Computed values

Within HSE06, Zn2PSb2As (Cc) (remark: doubtful: it includes the strain energy of another functional's geometry) is found to have an excess enthalpy over a mechanical mixture of Cmc21 Zn2PSb3 and Cmc21 Zn2PAs3 of -3.704 meV/atom.